According to PBEsol, GaSb [Cmcm] has a density of states within about 0.2 eV of the Fermi level of 0.351 states/eV per atom, a mean Fermi velocity of 10.87 10⁵ m/s and an energy relative to the wurtzite structure of 108.8 meV/atom.

At the optB86b-vdW+SOC level, FeIr$_2$Ga [Fm$\bar{3}$m] (under 6 GPa pressure) shows a density of states within about 0.2 eV of the Fermi level of 0.775 states/eV per atom, a largest spin moment on one atom of 3.009 μB and a largest orbital moment on one atom, in size of 0.067 μB.

According to HSE06, Pt2Ge3 [P-3m1] has a density of states within about 0.2 eV of the Fermi level of 0.359 states/eV per atom.

According to PBEsol, RuCo$_4$Al$_5$ [Cmmm] (ε$_{biax}$ = -2.4% in the (001) plane, all other strains zero) has a density of states within about 0.2 eV of the Fermi level of 0.307 states/eV per atom, an energy relative to the unstrained cell of 21.38 meV/atom and a mean in-plane stress, positive in tension of -12.63 GPa.

At the rev-vdW-DF2 level, Sc$_3$Cu$_4$ [I4/mmm] (+1.6% equibiaxial strain in (001)) shows a density of states within about 0.2 eV of the Fermi level of 0.689 states/eV per atom, a spin polarisation near the Fermi level of 36.51 % and a largest spin moment on one atom of 0.275 μB.

At the PBEsol level, Au$_6$GaBi [Pmm2] shows a density of states within about 0.2 eV of the Fermi level of 0.304 states/eV per atom.

According to MS0, V$_4$TaC$_5$ [I4/m] has a density of states within about 0.2 eV of the Fermi level of 0.525 states/eV per atom.

At the LDA level, Nb2RuPd3Si4 [P-4m2] (at 15 GPa) shows a density of states within about 0.2 eV of the Fermi level of 0.504 states/eV per atom.

According to r2SCAN, CoPtCu5 [R3m] has a density of states within about 0.2 eV of the Fermi level of 0.408 states/eV per atom, a spin polarisation near the Fermi level of -24.69 % and a largest spin moment on one atom of 1.976 μB.

According to TM, NbAg$_5$ [P4/mmm] has a density of states within about 0.2 eV of the Fermi level of 0.594 states/eV per atom.

At the WC level, VRh [Cmmm] shows a density of states within about 0.2 eV of the Fermi level of 0.779 states/eV per atom and a mean Fermi velocity of 2.680 10⁵ m/s.

According to r²SCAN+rVV10, Cr2Ir [Fd-3m] has a density of states within about 0.2 eV of the Fermi level of 0.680 states/eV per atom.

According to WC, Mg$_2$RhAl$_3$ [R$\bar{3}$m] (under 20 GPa pressure) has a density of states within about 0.2 eV of the Fermi level of 0.296 states/eV per atom.

According to HSE06, MnFe$_4$Pt$_3$ [Pmm2] (remark: not the ground state; doubtful: the cell isn't fully relaxed) has a density of states within about 0.2 eV of the Fermi level of 0.266 states/eV per atom, a spin polarisation near the Fermi level of -16.54 % and a largest spin moment on one atom of 4.098 μB.

At the LDA level, TiIrRhAl [I$\bar{4}$m2] (lattice parameters set to TiIrRhGa values) shows a density of states within about 0.2 eV of the Fermi level of 0.266 states/eV per atom and a mean Fermi velocity of 6.465 10⁵ m/s.

According to PBEsol+SOC, Mn$_2$CrSi [I4/mmm] (remark: doubtful) has a density of states within about 0.2 eV of the Fermi level of 1.092 states/eV per atom, a largest spin moment on one atom of 1.694 μB and a largest orbital moment on one atom, in size of 0.007 μB.